compound & method & remark & result \\
\hline
As for Si in the film (site 1, with 4 Ti and 1 Si as neighbours) at a contact of amorphous Ti0.50Si0.50 on Si, sample 1 & r2SCAN (our DFT code, on VASP's structure) & - & energy change on segregation from the bulk -1.06 eV; electron injection barrier shift 0.031 eV \\
Al_Ge at film site 17 of the a-Ti$_{0.50}$(Si,Ge)0.50/Si$_{0.5}$Ge$_{0.5}$ contact (wide sample 3, neighbors: 5 Ti, 1 Ge, 3 Si) & r2SCAN (VASP, unrelaxed) & - & energy change on segregation from the bulk -0.37 eV; electron injection barrier shift 0.007 eV \\
S-doped Cu Σ5(210) grain boundary (interstitial site 1, 2× cell) & PET-MAD (a learned potential, grain ang: 18, relaxed ang: 12) & - & energy of segregation per defect -0.81 eV; GB expansion e$_{GB}$ 0.786 angstrom \\
P migration along Si³⁺–O–Si⁴⁺ in a-SiO$_2$ with an O vacancy (across bridge 4, Si–O–Si angle 119°, charge state +1) & hybrid DFT (HSE06) & - & formation energy ΔE$_f$ w.r.t. the atom in c-Si and a host carrying the same net charge 0.75 eV; energy difference for the hop (final minus initial) 0.430 eV; hopping barrier 1.11 eV \\
O–Si⁴⁺–O hop of Li in a-SiO$_2$ (model D, site 18, θ(Si–O–Si) = 116°, 148°) & hybrid DFT (HSE06) & - & energy of formation relative to the atom in the silicon crystal -0.28 eV \\
Si hopping along Si²⁺-O-Si³⁺ at a Si(110)/SiO2 interface, model D (across 12: Si-O-Si 134°) at -0.1% strain & hybrid DFT (HSE06) & - & energy of formation relative to the atom in the silicon crystal 3.56 eV; energy difference for the hop (final minus initial) 0.420 eV; hopping barrier 1.30 eV \\
boron impurity occupying silicon site 1 in plane 5, surrounded by 4 Si, at an amorphous Ti$_{0.50}$Si$_{0.50}$ contact on silicon (sample 5) & HSE06 + spin-orbit coupling & - & energy change on segregation from the bulk -0.83 eV; electron injection barrier shift 0.978 eV \\
As diffusion via the O–Si⁴⁺–S_O path at the Si(110)/SiO$_2$ interface (ε = -5.0%, model E, site 20, ∠Si–O–Si = 148°, 132°) & HSE06 (VASP, on relaxed structures, arrangements: 3) & - & energy of formation relative to the atom in the silicon crystal 4.53 eV \\
Σ3(112) GB of Mo with O_i at site 1 and C_i at site 2 (2× cell) & LDA (CP2K, on a learned potential's structure) & - & specific resistance 1.294 fΩ m² \\
O* on the Pt(111)-supported Ir monolayer & the mean of r2SCAN and BEEF-vdW & - & adsorption energy ΔE_O at θ = 1/4 ML -2.19 eV; work function change at 1/4 ML 0.10 eV; energy to exchange the top two layers with adsorbed oxygen 0.19 eV atom⁻¹ \\
substitutional S on Ge site 3 (4 Ti and 3 Si neighbors) in the amorphous Ti$_{0.50}$(Si,Ge)0.50 contact film on Si$_{0.5}$Ge$_{0.5}$ (wide sample 3) & r2SCAN (our DFT code, unrelaxed) & - & energy change on segregation from the bulk -1.49 eV; electron injection barrier shift -0.02 eV \\
As migration along the Si⁰-Si¹⁺-O path at a thick Si(001)/SiO$_2$ interface (model G, entry 26, Si-Si bond length 2.33 Å, Si-O-Si bond angle 137°) & HSE06 (CP2K, on relaxed structures, arrangements: 3, auxiliary basis: admm-tz2p) & - & energy difference for the hop (final minus initial) -0.760 eV \\
O/Re(0001) at +3% strain & the mean of r2SCAN and BEEF-vdW & - & adsorption energy ΔE_O at θ = 1/4 ML -3.76 eV; adsorption energy E$_{ads}$ of the O added between 1/4 and 1/2 ML -3.63 eV; work function change at 1/4 ML 0.09 eV; perpendicular stretch frequency ν$_⊥$ of O adatoms at 1/4 ML 518 1/cm; energy to exchange the top two layers with adsorbed oxygen 0.00 eV atom⁻¹ \\
As_Si at the a-Ni$_{0.50}$Si$_{0.50}$/Si contact (sample 3, plane 1, site 4, neighbours: 1 Ni, 4 Si) & HSE06 + spin-orbit coupling & - & energy change on segregation from the bulk -0.89 eV; electron injection barrier shift -0.429 eV \\
a (21-30) grain boundary in Ru, second form, with S in hole 1 and O in hole 3 & r2SCAN (CP2K, on a learned potential's structure, mesh ang: 28, transmission mesh ang: 130) & - & specific resistance 1.363 fΩ m² \\
the insertion of Al(OH) into H3Si-F & MP2 (Psi4) & - & well depth of the reactant complex 8.72 kJ/mol \\
amorphous Ti$_{0.50}$(Si,Ge)0.50 contact on Si$_{0.5}$Ge$_{0.5}$ (sample 14) with P next to 1 Ti, 2 Ge and 4 Si atoms at void site 1 of the film & r2SCAN (VASP, relaxed, cells: 2) & - & energy change on segregation from the bulk 1.00 eV; electron injection barrier shift -0.047 eV; volume change on adding the dopant 12.2 Å^3 \\
Σ5(210) symmetric tilt grain boundary in Ir with Cl on the large-volume substitutional site & r2SCAN (our DFT code, on a learned potential's structure, mesh ang: 24) & - & energy of segregation per defect -2.30 eV \\
C-doped Ru (10$\bar{1}$3) GB (substitutional, loose site) & HSE06 (VASP, on a learned potential's structure, coarse mesh) & - & energy of segregation per defect 1.29 eV; grain boundary energy (GBE) 1.97 J m-2 \\
Si-doped Ir Σ9(221) grain boundary (interstitial site 1) & DFT (r2SCAN) & - & energy of segregation per defect -0.86 eV; grain boundary energy (GBE) 0.65 J m-2; GB expansion e$_{GB}$ 0.710 angstrom; specific resistance 0.688 fΩ m² \\
Al_Si at the a-Ti$_{0.50}$Si$_{0.50}$/Si contact (sample 7, plane 2, site 3, neighbours: 1 Ti, 4 Si) & HSE06 + spin-orbit coupling & - & energy change on segregation from the bulk -1.38 eV; electron injection barrier shift 0.270 eV \\
Σ5(210) Mo GB with S_Mo at the compressed site & r2SCAN (VASP, on a learned potential's structure, cutoff ev: 450, mesh ang: 32, semicore: True) & - & energy of segregation per defect -2.34 eV; grain boundary energy (GBE) 0.58 J m-2 \\
O/Pd(111) after exposure to 30 L of O$_2$ at 200 K & r2SCAN (VASP) & - & differential O adsorption energy at the final coverage -1.59 eV; mean adsorption energy of oxygen -1.55 eV \\
Te migration along the O-Si⁴⁺-O path in amorphous SiO$_2$ (model C, around site 38, Si-O-Si angles 127° and 138°) & HSE06 (VASP, on relaxed structures, arrangements: 3) & - & energy difference for the hop (final minus initial) -1.83 eV \\
a Σ19(331) grain boundary in Rh with S in hole 1 & PET-MAD (a learned potential) & - & energy of segregation per defect -1.56 eV; grain boundary energy (GBE) -0.38 J m-2; GB expansion e$_{GB}$ 0.740 angstrom \\
monolayer Pd/Pt(111) surface with oxygen adsorbed from 30 L of O$_2$ at 200 K & kinetic Monte Carlo on r2SCAN (VASP) & - & O* coverage 0.21 ML \\
Sb_Si at the a-Co$_{0.50}$Si$_{0.50}$/Si contact (sample 1, plane 1, site 2, neighbours: 3 Co, 4 Si) & a tunnelling model on HSE06 + spin-orbit coupling & - & log10(contact resistivity in ohm-cm²) -8.56 \\
S_Si at the a-Ti$_{0.50}$Si$_{0.50}$/Si contact (sample 14, plane 2, site 2, neighbours: 2 Ti, 3 Si) & a tunnelling model on HSE06 + spin-orbit coupling & - & log10(contact resistivity in ohm-cm²) -8.51 \\
Ga for Si in plane 1 (site 2, with 1 Ti, 2 Ge and 2 Si as neighbours) at a contact of amorphous Ti0.33(Si,Ge)0.67 on Si0.5Ge0.5, sample 2 & HSE06 + spin-orbit coupling & - & energy change on segregation from the bulk -0.53 eV; electron injection barrier shift 0.120 eV \\
oxygen on Co(0001) at -4.5% strain & r2SCAN (VASP, free layers: 3, k points: 12, layers: 6) & - & adsorption energy ΔE_O at θ = 1/4 ML -2.56 eV; adsorption energy E$_{ads}$ of the O added between 1/4 and 1/2 ML -1.31 eV \\
O/V(110) after exposure to 300 L of O$_2$ at 600 K & the mean of r2SCAN and BEEF-vdW & a bulk oxide is more stable & differential O adsorption energy at the final coverage -2.47 eV; mean adsorption energy of oxygen -4.30 eV \\
O on Pt(111) & r2SCAN (our DFT code, four layers) & - & adsorption energy ΔE_O at θ = 1/4 ML -1.22 eV; adsorption energy E$_{ads}$ of the O added between 1/4 and 1/2 ML -0.68 eV \\